According to MS0, the (001) NiRh4 surface [Immm, #71] (film 6.6 angstroms in thickness) has a DOS within ~0.2 eV of E_F of 1.356 states/eV per atom, a spin polarisation near the Fermi level of 2.66 % and a maximum local spin moment of 1.081 Bohr magnetons.
At the TASK level, the (101) CaLa2Pt2 surface [P4/mbm, #127] (film 14.4 angstroms in thickness) shows a DOS within ~0.2 eV of E_F of 0.724 states/eV per atom.
At the r2SCAN+SOC level, RuTa5 [P4/mmm, #123] shows a DOS within ~0.2 eV of E_F of 0.714 states/eV per atom.
According to r2SCAN meta-GGA, Ni2RuW [I-4m2, #119] has a DOS within ~0.2 eV of E_F of 0.790 states/eV per atom and an average electron speed at the Fermi level of 3.027 10⁵ m/s.
According to SCAN+rVV10, MoNb2TaW2 [Amm2, #38] has a DOS within ~0.2 eV of E_F of 0.609 states/eV per atom.
According to r2SCAN meta-GGA, the (100) Co2Mg3Y2 surface [Cmmm, #65] (film 9.3 angstroms in thickness) has a DOS within ~0.2 eV of E_F of 0.771 states/eV per atom.
According to HSE03, the (100) ordered Zr1.5Ti0.5MoN3 surface [C2/m, #12] (film 15.5 angstroms in thickness) has a DOS within ~0.2 eV of E_F of 0.499 states/eV per atom.
At the PBEsol+SOC level, the (10-10) hexagonal AlGdPd surface (film 6.2 angstroms in thickness) (remark: doubtful) shows a DOS within ~0.2 eV of E_F of 1.174 states/eV per atom.
At the HSE06 hybrid DFT level, the (100) BFeSr surface [P4/nmm, #129] (film 5.5 angstroms in thickness) shows a DOS within ~0.2 eV of E_F of 0.309 states/eV per atom, a spin polarisation near the Fermi level of 37.67 % and a maximum local spin moment of 2.327 Bohr magnetons.
According to HSE06 hybrid DFT, AgCuNiSn [Ama2] has a DOS within ~0.2 eV of E_F of 0.283 states/eV per atom.
According to DFT (PBEsol), the (100) AlCuNi2 surface [I4/mmm, #139] (film 9.3 angstroms in thickness) has a DOS within ~0.2 eV of E_F of 0.436 states/eV per atom.
According to r2SCAN meta-GGA, the (001) AgS2 surface [Pa-3, #205] (film 12.2 angstroms in thickness) has a DOS within ~0.2 eV of E_F of 0.505 states/eV per atom.
According to PBEsol+SOC, Cu2Ni2Ru [R-3m, #166] has a DOS within ~0.2 eV of E_F of 0.873 states/eV per atom.
At the MS-PBEl level, the (110) AgAlHfPd surface [F-43m, #216] (film 13.6 angstroms in thickness) shows a DOS within ~0.2 eV of E_F of 0.545 states/eV per atom.
At the DFT (PBEsol) level, AuNbPt [Cmcm, #63] shows a DOS within ~0.2 eV of E_F of 0.578 states/eV per atom.
According to DFT-LDA, the (100) surface of YNi2B2C [I4/mmm] (7.0 Å film) has a DOS within ~0.2 eV of E_F of 0.509 states/eV per atom.
At the DFT-LDA level, the (10-10) CuInSc surface [P-62m, #189] (film 12.7 angstroms in thickness) shows a DOS within ~0.2 eV of E_F of 0.655 states/eV per atom.
According to vdW-DF, the (110) CoPt3 surface [Pmmm, #47] (film 6.6 angstroms in thickness) has a DOS within ~0.2 eV of E_F of 1.424 states/eV per atom and a maximum local spin moment of 2.064 Bohr magnetons.
At the r2SCAN+SOC level, the (110) V3W5 surface [P4/mmm, #123] (film 8.7 angstroms in thickness) (remark: doubtful) shows a DOS within ~0.2 eV of E_F of 0.660 states/eV per atom.
At the WC level, the (110) PdRuZr2 surface [P4/mmm, #123] (film 4.6 angstroms in thickness) shows a DOS within ~0.2 eV of E_F of 0.703 states/eV per atom.
At the v2-sregTM level, the (010) HfNbZr3 surface [P-1, #2] (film 21.0 angstroms in thickness) shows a DOS within ~0.2 eV of E_F of 1.300 states/eV per atom.
At the r2SCAN+rVV10 level, the (010) Al4Cu2Ti3 surface [C2/m, #12] (film 8.5 angstroms in thickness) shows a DOS within ~0.2 eV of E_F of 0.714 states/eV per atom.
At the r2SCAN meta-GGA level, the (110) MgMnPtRh surface [F-43m, #216] (film 4.3 angstroms in thickness) shows a DOS within ~0.2 eV of E_F of 0.651 states/eV per atom, a spin polarisation near the Fermi level of 40.21 % and a maximum local spin moment of 3.971 Bohr magnetons.
At the r2SCAN+SOC level, Y2ScZn [P4mm] shows a DOS within ~0.2 eV of E_F of 1.113 states/eV per atom and an average electron speed at the Fermi level of 2.140 10⁵ m/s.
According to mBEEF, the (100) La2Mg3Pd2 surface [C2/m, #12] (film 9.6 angstroms in thickness) has a DOS within ~0.2 eV of E_F of 0.720 states/eV per atom.
At the HSE06 hybrid DFT level, BaNiSn2 [R-3m] shows a DOS within ~0.2 eV of E_F of 0.345 states/eV per atom and an average electron speed at the Fermi level of 7.023 10⁵ m/s.
At the WC level, AgPd2Sb [Fm-3m, #225] shows a DOS within ~0.2 eV of E_F of 0.402 states/eV per atom and an average electron speed at the Fermi level of 7.339 10⁵ m/s.
At the HSE06 hybrid DFT level, the (110) GeNiV surface [P2_1/m, #11] (film 11.3 angstroms in thickness) shows a DOS within ~0.2 eV of E_F of 0.480 states/eV per atom.
At the HISS level, the (100) Ir3Rh surface [I4/mmm, #139] (film 7.6 angstroms in thickness) shows a DOS within ~0.2 eV of E_F of 1.103 states/eV per atom.
At the vdW-DF3-opt2 level, the (110) surface of Hf2RuRh [P4/mmm] (9.1 Å film) shows a DOS within ~0.2 eV of E_F of 0.483 states/eV per atom.
At the r2SCAN meta-GGA level, the (110) Al5CoNiRu3 surface [P4mm, #99] (film 4.2 angstroms in thickness) shows a DOS within ~0.2 eV of E_F of 0.720 states/eV per atom, a spin polarisation near the Fermi level of -1.98 % and a maximum local spin moment of 1.501 Bohr magnetons.
According to vdW-DF2, the (11-20) Co2NiPd surface [P-6m2, #187] (film 6.4 angstroms in thickness) has a DOS within ~0.2 eV of E_F of 1.192 states/eV per atom, a spin polarisation near the Fermi level of -73.83 % and a maximum local spin moment of 1.934 Bohr magnetons.